Simulation summary

With DFT-PBEsol, we obtain for CaAlGaSe4 [Ama2] a θD from elastic constants of 254.8 K.
Calculations on Sr2SH2 [I4/mmm] with PET-MAD-S 1.6 (machine-learned potential) yield a B0 of 49 GPa.
Calculations on Al3P2Sb [I-4m2] (-1% axial strain in the [001] direction) with WC yield a calculated direct gap Eg,dir of 1.142 eV.
With hybrid DFT (HSE06), we obtain for TaSn3S5Te3 [Pm] a density of electronic states g(E) within roughly 0.4 eV on either side of the Fermi level of 0.169 states/eV per atom.
Calculations on Sr2Bi2O2S3 [C2/m] with MACE-MPA-0 (machine-learned potential) yield an E_form of -1.61 eV/atom.
Calculations on Al4N2AsSb [Pmm2] with DFT-PBEsol yield a density of electronic states g(E) within roughly 0.4 eV on either side of the Fermi level of 0.190 states/eV per atom.
Calculations on Ti3N4 [C2/m] with DFT (r2SCAN) yield a me* of 0.64 m_0.
Calculations on CsRbLi2Se2 [P4mm] with r2SCAN+D3(BJ)-ATM yield a harmonic average of the effective mass of holes over crystal directions of 0.965 m_0.
With DFT (r2SCAN), we obtain for B2 RhZn an average volume per atom of 13.3 A^3/atom.
Calculations on Na2GaAlO4 [I-4] with MACE-MPA-0 (machine-learned potential) yield an elastic modulus C44 of 59.12 GPa, a polycrystalline Poisson's ratio ν (Hill average) of 0.291, a polycrystalline longitudinal sound velocity of 6.101 km/s, an aggregate shear-wave velocity VS of 3.313 km/s and a θD from elastic constants of 465.9 K.
Calculations on HfBr4 [P2/c] with r2SCAN+D3(BJ) yield an average volume per atom of 32.3 A^3/atom.
Calculations on In2BP3 [Imm2] with MACE-MPA-0+D3(BJ) (machine-learned potential) yield a θD from elastic constants of 291.7 K.